First-principles data

| crystal | space group | case | method | atomic volume [A^3/atom] |
|---|---|---|---|---|
| AlGe₂Sb | I4̄2d | (001) biaxial strain, ε = -0.8% | HSE06 hybrid DFT | 26.2 |
| Hg₂Zn₄SeTe₅ | P3m1 | - | SOGGA | 28.8 |
| HgZnPb₂Bi₄ | I4̄ | - | DFT-LDA | 35.5 |
| Cu₃In | Pm3̄m | - | mBEEF | 13.5 |